First-principles data

Compound; Case; Functional; Remark; Result
O interstitial in amorphous Ga-Zn-O (Ga:Zn = 2:1); Fermi level at the conduction band minimum, against ½O2; DD-PBE0; "a learned potential made the glass; not checked against measurements, and a related check on crystals missed"; "root-mean-square deviation of the formation energy from its site average, charge 0 0.19 eV; root-mean-square deviation of the formation energy from its site average, charge -2 0.43 eV"
F_O defect in a-Ga-Zn-O (Ga/Zn = 1/1); Fermi level at the conduction band minimum, against ½F2 and ½O2; r2SCAN meta-GGA; "a learned potential made the glass; not checked against measurements; some of its traps are shallow in r2SCAN, and may ionise in a larger cell"; root-mean-square deviation of the formation energy from its site average, charge -1 0.34 eV
an O vacancy holding two H in amorphous In-Ga oxide (In:Ga = 1:5); Fermi level at the conduction band minimum, against ½O2 and ½H2; HSE06 hybrid DFT; "a learned potential made the glass; not checked against measurements"; root-mean-square deviation of the formation energy from its site average, charge +2 0.48 eV
H interstitial in amorphous In-La-O (In:La = 5:1); Fermi level at the conduction band minimum, against ½H2; DD-PBE0; "a learned potential made the glass; not checked against measurements"; "root-mean-square deviation of the formation energy from its site average, charge +1 0.31 eV; intersite standard deviation of the energy of formation at charge -1 (hydride centres only at charge -1) 0.35 eV"
V_O in a-In-Zn-O (In:Zn = 5:1); Fermi level at the conduction band minimum, against ½O2; HSE06 (relaxed in HSE06); "a learned potential made the glass; not checked against measurements"; root-mean-square deviation of the formation energy from its site average, charge +2 0.59 eV
fluorine substituting for oxygen in amorphous indium gallium zinc oxide (In:Ga:Zn = 1:3:2); Fermi level at the conduction band minimum, against ½F2 and ½O2; DD-PBE0; "a learned potential made the glass; not checked against measurements"; root-mean-square deviation of the formation energy from its site average, charge +1 0.37 eV
chlorine substituting for oxygen in amorphous indium gallium zinc oxide (In:Ga:Zn = 1:4:1); Fermi level at the conduction band minimum, against ½Cl2 and ½O2; HISS; "a learned potential made the glass; not checked against measurements"; root-mean-square deviation of the formation energy from its site average, charge +1 0.49 eV
amorphous indium gallium zinc oxide (In:Ga:Zn = 4:1:1 in atomic ratio) with interstitial oxygen; Fermi level at the conduction band minimum, against ½O2; HSE06 (relaxed in HSE06); "a learned potential made the glass; not checked against measurements, and a related check on crystals missed"; "root-mean-square deviation of the formation energy from its site average, charge -1 0.23 eV; root-mean-square deviation of the formation energy from its site average, charge -2 0.32 eV"
one H atom captured in an O vacancy in a-InGaSnO_x (In:Ga:Sn = 1:1:1); Fermi level at the conduction band minimum, against ½O2 and ½H2; HSE06 (relaxed in HSE06); "a learned potential made the glass; not checked against measurements"; root-mean-square deviation of the formation energy from its site average, charge +1 0.22 eV
fluorine substituting for oxygen in amorphous indium gallium zinc oxide (In:Ga:Zn = 2:3:1); Fermi level at the conduction band minimum, against ½F2 and ½O2; HSE06 hybrid DFT; "a learned potential made the glass; not checked against measurements"; root-mean-square deviation of the formation energy from its site average, charge +1 0.41 eV